HSE run on Zr2CoGa3 (P63/mmc), (10-10) surface, 9.0 Å film finished: DOS within ~0.2 eV of E_F = 0.602 states/eV per atom
PET-MAD-S 1.6 (machine-learned potential) run on TaRh3(0001) surface (R-3m, No. 166), 4.4 Å slab finished: surface energy per unit area = 2.5 J/m^2
GGA-PBEsol run on Ga8Sn (I4/mmm), (110) surface, 12.3 Å film finished: WF = 4.3 eV
r²SCAN run on Ba3Y4O9 (R3, No. 146), Au incorporated on the Y sublattice (site 2 of 4), 1 out of 8 (remark: doubtful: the cell's symmetry or starting geometry may have kept it from a lower structure) finished: total magnetic moment per cell = 2 Bohr magnetons, maximum local spin moment = 0.736 Bohr magnetons
HISS run on CrPS3Te, two-dimensional crystal finished: calculated largest spacing between adjacent energy levels near the Fermi level = 2.379 eV, calculated energy separation between the highest filled and lowest empty states = 2.379 eV, maximum local spin moment = 3.052 Bohr magnetons
BEEF-vdW run on Cr2Si2O7 (C2/m) (remark: not the ground state) finished: maximum local spin moment = 2.835 Bohr magnetons
SevenNet-l3i5 (machine-learned potential) run on LaYRuCu (F-43m, No. 216) finished: lowest zone-center optical phonon frequency (negative if imaginary) = 71.63 cm-1
r²SCAN run on CaNi2In2(010) surface (C2/m, No. 12), 6.0 Å slab finished: mean nearest-neighbour (NN) spacing = 2.555 angstrom, slab thickness between the outermost nuclei = 4.123 angstrom, shortest interatomic distance d_min = 2.335 angstrom
HSE run on AgBF4 (silver fluoborate) (Cmcm, No. 63), O incorporated on the F sublattice (site 1 of 2), 1 out of 24 finished: calculated largest spacing between adjacent energy levels near the Fermi level = 2.962 eV, calculated energy separation between the highest filled and lowest empty states = 1.970 eV, total magnetic moment per cell = 1 Bohr magnetons, maximum local spin moment = 0.402 Bohr magnetons
HISS run on FePd2Ni6(100) surface (C2/m, No. 12), 10.2 Å slab (remark: doubtful: the run may have ended in a false, metastable or unconverged electronic or spin state) finished: DOS within ~0.2 eV of E_F = 0.192 states/eV per atom, spin polarization around the Fermi energy = 6.49 %, maximum local spin moment = 3.398 Bohr magnetons
r2SCAN+SOC run on rhombohedral barium bismuth oxide, Al incorporated on the Bi sublattice (site 1 of 2), 1 out of 8 (remark: doubtful: it includes the strain energy of another functional's geometry) finished: substitution energy E_sub = -4.0 eV
HSE run on Sn3Te(110) surface (P4/mmm, No. 123), 9.2 Å slab finished: calculated electronic band gap = 0.0 eV
PET-OMAD-S (machine-learned potential) run on YTi2S4I (P4/mmm, No. 123) finished: K_0 = 60 GPa
r2SCAN+SOC run on HfCu2In(110) surface (Fm-3m, No. 225), 6.7 Å slab finished: calculated electronic band gap = 0.0 eV
GGA-PBEsol run on CoSn2 (cobalt distannide) (I4/mcm, No. 140), (101) facet, 6.1 Å slab finished: surface energy per unit area = 0.9 J/m^2
r²SCAN run on PdNi3(11-20) surface (R-3m, No. 166), 5.1 Å slab finished: net magnetization = 0.7 μ_B/atom